At the DFT-PBEsol level, P substituting for O in pyrite-type SnO2 (Pa-3) (1 in 16) shows a substitutional energy of 5.2 eV.

According to DFT-HSE06, S substituting for O in Nb2O2F3 (C2/c) (1 in 8) has a substitutional energy of 3.4 eV.

At the optB88-vdW level, Ir at the Ti position (Ir$_{Ti}$) in monoclinic TiS$_{3}$ (P2$_{1}$/m) (substituted fraction x = 1/8) (remark: doubtful: it includes the strain energy of another functional's geometry) shows a substitutional energy of 5.1 eV.

According to DFT-HSE06, Hg at the Zn position (Hg$_{Zn}$) in orthorhombic ordered Mg$_{0.25}$Cd$_{0.25}$Zn$_{0.5}$O (Pmm2) (substituted fraction x = 1/8) (remark: doubtful: it includes the strain energy of another functional's geometry) has a substitutional energy of 2.9 eV.

At the MACE-MPA-0 (machine-learned potential) level, Sb at the Zr position (Sb$_{Zr}$) in reidite (ZrSiO$_{4}$) (I4$_{1}$/a) (substituted fraction x = 1/4) shows a substitutional energy of 7.1 eV.

According to DFT-HSE06, Li at the Na position (Li$_{Na}$) in double perovskite NaMgLaTeO$_{6}$ (substituted fraction x = 1/4) (remark: doubtful: it includes the strain energy of another functional's geometry) has a substitutional energy of 0.1 eV.

At the r2SCAN+SOC level, Zr at the Hf position (Zr$_{Hf}$) (6-fold site) in orthorhombic Hf$_{5}$IrGa$_{2}$ (Fmmm) (substituted fraction x = 1/20) (remark: doubtful: it includes the strain energy of another functional's geometry) shows a substitutional energy of -0.1 eV.

According to DFT-PBEsol, N at the C position (N$_{C}$) in hexagonal MgZr$_{3}$C$_{2}$ (P6$_{3}$/mmc) (substituted fraction x = 1/12) has a substitutional energy of -2.1 eV.

At the PET-OMAD-S (machine-learned potential) level, Al at the Zn position (Al$_{Zn}$) in tetragonal BaAuZn$_{2}$Si (I4mm) (substituted fraction x = 1/10) shows a substitutional energy of -0.3 eV.

At the DFT-HSE06 level, Se at the Mg position (Se$_{Mg}$) (6-fold site) in orthorhombic Mg$_{2}$SiO$_{4}$ (Cmc2$_{1}$) (substituted fraction x = 1/20) shows a substitutional energy of 8.5 eV.

At the DFT-r2SCAN level, Si at the As position (Si$_{As}$) in orthorhombic ordered Ga$_{0.75}$Al$_{0.25}$P$_{0.5}$As$_{0.5}$ (Amm2) (substituted fraction x = 1/8) shows a substitutional energy of 1.9 eV.

At the DFT-HSE06 level, Zn at the Ga position (Zn$_{Ga}$) (site 3 of 4) in rhombohedral ordered Ga$_{0.8}$Al$_{0.2}$P$_{0.4}$Sb$_{0.6}$ (R3m) (substituted fraction x = 1/16) shows a substitutional energy of 0.2 eV.

According to SevenNet-0 (machine-learned potential), Pt at the Ag position (Pt$_{Ag}$) in tetragonal Sc$_{2}$IrAg (P4/mmm) (substituted fraction x = 1/8) has a substitutional energy of -2.1 eV.

At the DFT-r2SCAN level, Si substituting for Al in Zr2VAl3 (R-3m) (1 in 12) shows a substitutional energy of -0.4 eV.

According to DFT-PBEsol, Mo substituting for Nb in KNaLaNbO5 (P4/nmm) (1 in 4) has a substitutional energy of 3.1 eV.

According to DFT-PBEsol, Mn at the Cu position (Mn$_{Cu}$) (next to 8 Cu and 4 Ni) in tetragonal NiCu$_{3}$ (P4/mmm) (substituted fraction x = 1/24) has a substitutional energy of 0.0 eV.

At the r2SCAN+D3(BJ)-ATM level, O substituting for C (next to 6 Nb) in TiNb5C2N4 (P1) (1 in 8) (remark: doubtful: it includes the strain energy of another functional's geometry) shows a substitutional energy of -2.8 eV.

According to DFT (LDA), Sn at the As position (Sn$_{As}$) (site 2 of 4) in triclinic Ga$_{6}$AlAs$_{4}$Sb$_{3}$ (P1) (substituted fraction x = 1/8) (remark: doubtful: it includes the strain energy of another functional's geometry) has a substitutional energy of 1.1 eV.

According to DFT (LDA), Sb at the Te position (Sb$_{Te}$) in orthorhombic PbCd$_{3}$Se$_{3}$Te (Pmm2) (substituted fraction x = 1/4) (remark: doubtful: it includes the strain energy of another functional's geometry) has a substitutional energy of 1.5 eV.

According to DFT-HSE06, Bi at the Pb position (Bi$_{Pb}$) (next to 5 S and 1 Se) in orthorhombic ordered PbS$_{0.75}$Se$_{0.25}$ (Cmmm) (substituted fraction x = 1/16) has a substitutional energy of 1.2 eV.

According to mBEEF, Cu at the vanadium position (Cu$_{V}$) in palmierite-type Sr$_{3}$V$_{2}$O$_{8}$ (substituted fraction x = 1/4) (remark: doubtful: it includes the strain energy of another functional's geometry) has a substitutional energy of 11.4 eV.

According to PET-OMat-S (machine-learned potential), Zr at the Y position (Zr$_{Y}$) (next to 2 Al and 6 Zn) in orthorhombic Y$_{4}$Zn$_{3}$Al (Pmmm) (substituted fraction x = 1/16) has a substitutional energy of 0.4 eV.

According to DFT-HSE06, P at the O position (P$_{O}$) in tetragonal La$_{2}$O (P4/mmm) (substituted fraction x = 1/8) has a substitutional energy of 3.0 eV.

At the DFT-HSE06 level, Sn substituting for As in B3As2Sb (I-4m2) (1 in 10) (remark: doubtful: it includes the strain energy of another functional's geometry) shows a substitutional energy of 2.1 eV.